DFT results

r2SCAN+SOC predicts that a neutral As antisite on the Sb site (As(Sb)) (site 1 of 3) in In3AlAsSb3 [P3m1] (32-atom cell, from the pure elements) (remark: doubtful: it includes the strain energy of another functional's geometry) has an E_form of -0.31 eV.

PBEsol gives a neutral Te vacancy in TeOSe [P21/m] (24-atom cell, from the pure elements) (remark: doubtful: it includes the strain energy of another functional's geometry) an E_form of 2.62 eV.

r2SCAN gives neutral interstitial He (He(i)) in rubidium vanadium bromide (Rb2VBr6) [Fm-3m] (36-atom cell, from the pure elements) (remark: doubtful: it includes the strain energy of another functional's geometry) an E_form of 0.37 eV.

LDA predicts that a neutral Au vacancy in Mg4AuCu [I422] (48-atom cell, from the pure elements) (remark: doubtful: it includes the strain energy of another functional's geometry) has an E_form of 2.25 eV.

r2SCAN+SOC predicts that a neutral W vacancy in Ta2WSi2 [P4/mbm] (30-atom cell, from the pure elements) has an E_form of 1.68 eV.

SevenNet-l3i5 (machine-learned potential) predicts that neutral interstitial Cu (Cu(i)) in copper gallium phosphide (Cu4GaP10) [R3m] (30-atom cell, from the pure elements) has an E_form of 0.71 eV.

HSE06 predicts that neutral interstitial Li (Li(i)) in sodium lanthanum iridium oxide (NaLa2IrO6) [P21/c] (40-atom cell, from the pure elements) (remark: doubtful: it includes the strain energy of another functional's geometry) has an E_form of -1.30 eV.

PBEsol gives a neutral Au-site vacancy (V(Au)) (next to 12 Au) in Au4Cu intermetallic [I4/mmm] (25-atom cell, Au-rich) an E_form of 0.61 eV.